HfZr₂TaO₈ (space group P4̄m2), under biaxial strain of -3% in the (100) plane by LDA → calculated band gap 0.00 eV
Rb₂SbNbO₆ (space group Fm3̄m) by GW (G0W0 from PBE) → calculated band gap 3.49 eV